Within ωB97X-D3(BJ), the transition state of the gas-phase reaction Hf(MeCp)2(CH3)2 + cyclo[OSiH2OSiH2] → Hf(OSiH2OSiH2CH3)(MeCp)2(CH3) (singlet path; second reactant: a molecular model of a siloxane ring of two Si; surface modeled: silica) is found to have an abs(ν_imag) of 138 1/cm and a Hirshfeld group charge Q of the atoms originating from the first reactant of 0.00 e.